Formula, Space group, System, Theory, Remark, Result
"SiF3_ad → SiF2_ad + F_ad on PtSi (011) (Si-terminated, axes b < a < c)", -, -, optB88-vdW//rev-vdW-DF2, not checked against measurements, reaction energy (each species adsorbed separately) -0.09 eV
initially clean cubic TaN(100) after adsorption of 20.8 O atoms per nm², -, in-plane supercell area: 0.77 nm2, r2SCAN+rVV10, "a rebuilt layer, which a real surface needn't reach; from a provisional projection; r2SCAN+rVV10's magnetism here may be an artefact; the slab may be too thin; the starting surface has a lower form", mean ICOHP of the intact back bonds to N before the modification (lifted surface Ta bonded to 1 O of the added atoms) -3.29 eV; mean ICOHP of the intact back bonds to N after the modification (lifted surface Ta bonded to 1 O of the added atoms) -4.53 eV
Al-doped monoclinic HfO2 (P21/c) with Al on 6.25% of cation sites and charge-compensating vacancies on 1.56% of O sites, -, "coherent with the (001) plane of the polar phase at -2% biaxial strain, in its own most stable orientation, one SQS supercell (Hf30Al2O63)", PBEsol, not checked against measurements, shortest edge of the pseudocubic cell 4.898 Å; middle edge of the pseudocubic cell 5.114 Å; longest edge of the pseudocubic cell 5.328 Å
MoF5 adsorbed on the Si-terminated Mo3Si(110) surface, -, -, r2SCAN+rVV10//rev-vdW-DF2, "the same calculation in rev-vdW-DF2 missed its lab check; some starts fell apart, so it may be short-lived", "adsorption energy (negative if bound) -3.13 eV; formation energy (against Mo(s), HF(g) and H2(g)) -3.98 eV"
alpha-quartz O2Si, -, "(P_Si + V_O) complex, net spin moment: 0 μB for charge +1, 1 μB for charge 0, metastable defect configuration for charge 0", HISS, such values missed their lab check, emission width at 0 K (hole capture at charge 0) 0.65 eV
S solute atom in the Σ7 (321)/[-111] symmetric tilt GB in face-centred cubic Rh, -, Γ = 1/0.81 atoms/nm², RPBE, the same calculation in r2SCAN missed its lab check, segregation energy from a substitutional site in bulk Rh (negative if bound) (most stable site) -1.42 eV
reaction Ru(CH2CHCH2)2(cod)(g) + 14 HCOOH(g) → Ru(s) + 28 CO(g) + 25 H2(g), -, "cod: 1,5-cyclooctadiene", CCSD(T) with measured sublimation enthalpies, -, reaction enthalpy at 298 K 20.04 eV
low-density non-crystalline InGaZnO4 (mass density 5.53 g/cm³), -, "In atom (bonded to 5 O; to 6 O without the defect; 2.32 Å from the defect) at an O vacancy (charge +2; the missing O was bonded to 2 In, 1 Ga and 1 Zn; nearest metals Ga at 2.2 Å, In at 2.3 Å, In at 2.6 Å, Zn at 3.7 Å and Zn at 3.7 Å)", r2SCAN, "not checked against measurements; a learned potential made the glass; includes a lasting rearrangement of the glass; without the cell's charged background, about 0.2 eV higher per unit of positive charge; with the core hole its sign may differ", initial-state In 1s binding-energy shift (relative to its element's mean in the defect-free film) 0.69 eV; initial-state In 1s binding-energy shift (relative to the same atom without the defect) 0.49 eV
TiSi2, Fddd, "B migration by the interstitial mechanism, with a the shortest axis and c the longest, in the slowest direction, along [001]", r2SCAN+rVV10 + harmonic transition-state theory on rescaled r2SCAN geometries and vibrations, not checked against measurements, log10 of the diffusivity in m²/s (100 °C) -33.3; log10 of the diffusivity in m²/s (400 °C) -21.1; log10 of the diffusivity in m²/s (800 °C) -15.5; activation energy of diffusion (Arrhenius slope at 400 °C) 2.03 eV; log10 of the diffusion prefactor D0 in m²/s (400 °C) -5.9
amorphous In-Ga-O with In:Ga = 1:5, -, "O vacancy (charge +1; the missing O was bonded to 1 In and 2 Ga; nearest metals Ga at 1.8 Å, In at 2.0 Å, Ga at 2.5 Å, Ga at 3.4 Å and Ga at 3.5 Å)", HSE06 on r2SCAN geometries, not checked against measurements; a learned potential made the glass, "standard deviation of the whole ESR pattern from In, Ga and H hyperfine splittings 427.9 mT; standard deviation of the whole ESR pattern from In, Ga and H hyperfine splittings (without the nucleus that adds most) 21.5 mT; participation ratio of the spin (as a share of a cell of about 180 atoms) 0.033"
Si2V, "P6_222, No. 180", point defect C_i, RPBE + defect scattering theory, "not checked against measurements; only the initial slope, as a whole at.% may add far less", residual resistivity in the dilute limit (averaged over directions) 53.8 μΩ cm per at.%
amorphous HfO2 with 6.7 OH per 100 Å² of surface, -, "reaction O-H* + Hf(OtBu)4 → O-Hf(OtBu)3* + tBuOH (Hf(OtBu)4 = tetrakis(tert-butoxo)hafnium) at a full inhibitor layer of butylphosphonic acid (bound by BuPO3H2 + OH* → PC4H10O3* + H2O; 3.3 per nm²), less one molecule per cell,, lateral cell area 1.19 nm², under 10 Pa of gas", transition-state theory on HSE06-D3(BJ)//r2SCAN+rVV10, "not checked against measurements; a surface atom is drawn up, over an unknown barrier; an unconfirmed saddle; one patch of a glass that a learned potential made; with estimated vibrations", log10 of the reverse rate constant in s⁻¹ (250 °C) 12.1; log10 of the reaction probability per collision (250 °C) -6.5
unmodified TiN (100) surface, -, "ordered monolayer of the thiol C6H6S (R-SH → RS* + ½ H2, R = phenyl), 4.48 molecules/nm², 2 per cell", rev-vdW-DF2, not checked against measurements, "reaction energy per molecule (from the uncoated surface and the gas, negative if favourable) -1.37 eV; reaction energy per area (from the uncoated surface and the gas, negative if favourable) -6.1 eV/nm²; work function of the uncoated surface 3.18 eV"
"Si(111), with one H on each top Si atom", -, "etch step (*Si)SiH2F → *SiF + SiH2(g) (SiH2 leaving), 1.15 nm² cell", ωB97M-V//r2SCAN+rVV10 with a CCSD(T) cluster correction, r2SCAN+rVV10 missed its lab check on desorption; a structure isn't fully relaxed, reaction energy (to the separated products) 2.89 eV
"In-Ga-Zn oxide (amorphous, 1:1:2 metal atomic ratio)", -, "O atom (neighbours Ga at 1.89 Å (which has 4 O), Zn at 2.01 Å (5 O), Zn at 2.12 Å (5 O), In at 2.27 Å (6 O); 2.49 Å from the defect) at interstitial H (charge 0; as H on metal; nearest metals Zn at 1.7 Å, Zn at 2.3 Å, In at 2.7 Å, Ga at 2.7 Å and Zn at 3.0 Å)", r2SCAN, a learned potential made the glass; this form is never the stable one in HSE06, isotropic ¹⁷O hyperfine coupling -29.5 MHz; principal ¹⁷O hyperfine value (smallest in size) -15.7 MHz; principal ¹⁷O hyperfine value (middle in size) -15.9 MHz; principal ¹⁷O hyperfine value (largest in size) -56.8 MHz
isolated neutral H–Rh diatomic system, -, "lowest state found, referenced to the free atoms", scalar-relativistic ωB97M-V, not checked against measurements, interaction energy (0.6 Å apart) 56.57 eV; interaction energy (0.7 Å apart) 30.67 eV; interaction energy (0.8 Å apart) 16.41 eV; interaction energy (0.9 Å apart) 8.193 eV; interaction energy (1 Å apart) 3.312 eV; interaction energy (1.1 Å apart) 0.381 eV
reaction Si2H6* + Cl* → SiH3SiH2* + HCl* on Si-terminated ZrSi2(021) (axes c < a < b), -, -, harmonic transition-state theory on r2SCAN+rVV10//rev-vdW-DF2, the same calculation in rev-vdW-DF2 missed its lab check on barriers; a pose with a barely broken bond is lower, "log10 of the forward rate constant in s⁻¹ (200 °C, per site at unit coverages) -2.9; log10 of the forward rate constant in s⁻¹ (300 °C, per site at unit coverages) 0.0; log10 of the forward rate constant in s⁻¹ (400 °C, per site at unit coverages) 2.0"
gaseous WO2(OH)(OtBu), -, name: (tert-butoxo)(hydroxo)dioxotungsten, ωB97M-V//ωB97X-D3(BJ), not checked against measurements, vertical ionization energy 10.75 eV; adiabatic ionization energy 9.91 eV; adiabatic electron affinity 1.05 eV; anion vertical detachment energy 2.44 eV
wurtzite GaN, -, "(B_Ga + Mg_Ga) complex, charge -1, C1 symmetry, local vibrational mode: the 5th highest of 8, in a phonon gap", r2SCAN, "its lab check passed, but had no case like this", isotope shift of the harmonic wavenumber (¹⁰B in place of ¹¹B at the defect's B) 6.8 cm-1
rupture of the silicon–silicon bond in a SiH2(SiH3)-SiH3 cluster representing silicon by HF together with H3O⁺ in aqueous medium, -, "1 M pre-complexed etchant, +3 explicit H2O, direct reaction, no adduct formed", ωB97M-V/SMD//B3LYP-D4, this method missed its lab check; the change with temperature is unreliable, "Gibbs energy barrier at 80 °C (largest rise from the reactants or any minimum reached first) 146.9 kJ/mol; log10 of the Eyring rate per bond in s⁻¹ (80 °C, 1 mol/L of preassociated etchant) -8.9"
intermediate of the gas-phase silylation Ir(acac)(CO)2 + SiH4 → Ir(SiH3)(CO)2 + Hacac, -, "singlet, whose only reacting bonds are the old Ir-O and the new Ir-Si; Hacac: acetylacetone (enol), acac: acetylacetonate", ωB97X-D3(BJ), -, entropy at 298 K and 1 bar relative to the separated reactants -125.9 J/(mol K); Ir-H distance (additional bond between the two reactants) 1.61 Å; Ir-H Mayer bond order (additional bond between the two reactants) 0.82; total Hirshfeld charge on the first reactant's atoms 0.14 e
reaction CH3C(CH2)CH3* + O* → CH3C(CH2)CH2* + OH* on the Mo(111) surface, -, -, optB88-vdW//rev-vdW-DF2, the same calculation in rev-vdW-DF2 missed its lab check, activation barrier from the separately adsorbed reactants 0.78 eV
"missing O atom with N added, near the boundary of amorphous SiO2 on amorphous InGaZnO4 (model 2)", -, 6.6 Å into the a-InGaZnO4 from interface 1, TASK, one site in one model; shallow levels aren't counted; includes a wider rearrangement of the stack, stable charge with the Fermi level at the VBM of amorphous InGaZnO4 4 e; stable charge with the Fermi level at the CBM of amorphous InGaZnO4 -1 e
the gas-phase reaction [AlF3]2 → 2 AlF3, -, -, PBE0-D3(BJ), -, dissociation enthalpy at 298 K 199.1 kJ/mol; reaction entropy at 298 K and 1 bar 167 J/(mol K)
RuH3⁻(g) → RuH2(g) + H⁻(g), -, -, ωB97M-V//ωB97X-D3(BJ), not checked against measurements; a ground state's spin is unsure, dissociation energy at 0 K 2.78 eV
alpha-Al2O3, R-3c, "Au on Al's site, in its lowest form at each charge", HSE06, not checked against measurements, "relaxation volume (charge -1, Fermi level at the valence band top) 13.6 Å³; relaxation volume (charge -1, Fermi level at the conduction band bottom) 5.4 Å³"
"w-AlN:(Hf,C) with Hf substituting 2.08% of cations and C substituting 2.08% of anions", -, "unstressed single-domain crystal, disorder represented by a single Al47HfCN47 quasirandom cell", r2SCAN+rVV10, not checked against measurements, elastic constant C11 400 GPa; elastic constant C12 144 GPa; elastic constant C13 109 GPa; elastic constant C33 369 GPa; elastic constant C44 123 GPa
"SiBCN glass (H atomic fraction 8%, model stoichiometry Si28B24N54C8H10)", -, "one triplet O2 molecule, in the ring of 7 Si, 4 B and 11 N atoms forming one cell's bottleneck, centered 1.86 Å from the closest atom of the undeformed glass, with a closest contact of 2.14 Å between O and H", r2SCAN+rVV10, "not checked against measurements; the glass is a bond-switching model; the search can miss sites where the gas takes an electron or reacts; for the intact gas, which may also react with the glass; counted from a lower form of the glass", "barrier to diffusion (highest point of the easiest path through the glass, relative to the lowest site) 1.09 eV"
Cl-terminated Si0.5Ge0.5(100)-(2×1) (one Cl per dimer atom), -, "reaction Cl* + SiHCl3 → H* + SiCl4, lateral cell area 1.22 nm², under 10 Pa of gas", transition-state theory on rev-vdW-DF2//r2SCAN+rVV10, this method missed its lab check on sticking probabilities; one random arrangement of the alloy, Arrhenius activation energy of the reaction from the adsorbed state (250 °C) 1.62 eV; log10 of the rate constant of the reaction from the adsorbed state in s⁻¹ (250 °C) -4.0; log10 of the reverse rate constant in s⁻¹ (250 °C) -5.6; log10 of the reaction probability per collision (250 °C) -18.6
elementary step CH3NH2* + * → CH3NH* + H* on NbSi2(10-12) with Si termination, -, -, harmonic transition-state theory on r2SCAN+rVV10//rev-vdW-DF2, the same calculation in rev-vdW-DF2 missed its lab check on barriers, "log10 of the backward rate constant in s⁻¹ (300 °C, per site at unit coverages) -2.9; log10 of the reaction probability per collision from the gas (300 °C) -1.4"
gas-phase dissociation GaMeI → GaMe + I, -, -, PBE0-D3(BJ)//ωB97X-D3(BJ), not checked against measurements, bond dissociation energy at 0 K 1.87 eV
"anion dissociation (TiCl2(OH)2⁻ → TiCl(OH)2⁻ + Cl, gas phase)", -, -, ωB97M-V//ωB97X-D3(BJ), not checked against measurements; a ground state's spin is unsure, dissociation energy at 0 K 5.21 eV